First-principles data

With r2SCAN+rVV10, we obtain for an F atom (bonded to 3 Mo of the surface) of reacted HF (split into F (on Mo) and H (on Mo)) on pristine Mo(110) (surface coverage 0.89 nm⁻²) (remark: other products may be lower) a shortest bond length F-Mo (to the surface) of 2.14 Å, a longest bond length F-Mo (to the surface) of 2.30 Å and a height above the adsorbate-free surface's top heavy atom of 1.5 Å.